DFT results

[PBE0-D3(BJ)] gas-phase reaction [Li(OtBu)]2 → 2 Li(OtBu) (remark: not checked against measurements): dissociation enthalpy at 298 K = 244.0 kJ/mol, reaction entropy at 298 K and 1 bar = 140 J/(mol K)
[DFT (PBEsol)] hydroxylated β-Ga2O3(010) surface with 5.8 terminal and 5.8 bridging OH groups per nm², band of the O-H stretch of hydrogen-bonded OH bonded to two Ga (the 2nd highest in wavenumber of 4 such; 2 modes per cell), in-plane cell area of 1.4 nm²: mean length of the stretching bonds = 1.027 Å
[r2SCAN on r2SCAN+rVV10 geometries] (101)-oriented α-cristobalite SiO2 with a single-silanol surface concentration of 4.9 × 10¹⁴ cm⁻², Hf atom (in C6H16HfN2; bonded to 2 N, and to 2 O of the surface) of the adsorbed product of the step O-Hf(NEtMe)3* + H → O-Hf(NEtMe)2* + HNEtMe (earlier: Hf(NEtMe)4 binds at O-H and loses NEtMe as HNEtMe), θ = 0.61 nm⁻² (remark: the product may have lower forms): Bader charge of Hf (ground state) = 1.97 e, Bader charge of Hf (with the core hole, counting its charge) = 2.13 e, local spin moment of Hf (ground state) = 0.90 μB, local spin moment of Hf (with the core hole) = 1.17 μB, adsorbate's gain of Bader electrons with the core hole (which overstates the charge transfer) = 0.29
[r2SCAN on r2SCAN+rVV10 geometries] amorphous HfO2 surface with OH at an areal density of 6.7 nm⁻², surface Hf atom (bonded to 6 O, and to As of the adsorbate; 3.3 Å below the adsorbate-free surface's top heavy atom) beside intact adsorbed AsH3, θ = 0.84 nm⁻² (remark: one small patch, and a learned potential made the glass): Bader charge of Hf (ground state) = 2.59 e, Bader charge of Hf (with the core hole, counting its charge) = 2.72 e